Calculated properties

Zr2Fe3Si (space group No. 194) by r²SCAN -> energy width of the hyperbolic regime 0.00 eV, CIELAB chroma C*ab 3, L* 80, a* 1, b* (yellowness/blueness) 2, smallest principal plasma frequency ħω_p 2.41 eV
Ba3Cu4As4 (space group No. 71), (310) surface by r²SCAN -> ionization energy 2.32 eV